{"compound": "A15 Nb3Ge", "space_group": "#223", "system": "neutral Nb vacancy (V_Nb)", "method": "r²SCAN with the RPA's correction", "RPA-corrected E_f(V_Nb) [eV]": 1.92}